Simulation summary

Formula  Case  Theory  H–O separation at the saddle point for the bond that forms [Å]  N–Si separation at the saddle point for the bond that forms [Å]  O–Si separation at the saddle point for the bond that breaks [Å]  H–N separation at the saddle point for the bond that breaks [Å]  Lower bound on the saddle-point imaginary frequency [cm^-1]  Zero-point energy difference between the transition state and the separated reactants [eV]
alpha-cristobalite SiO2(101) with 4.9 surface OCH3 sites/nm²  reaction OMe* + aniline → NHPh* + MeOH, slab cell with a surface area of 1.63 nm²  r²SCAN+rVV10  1.22  1.90  1.98  1.25  993  -0.04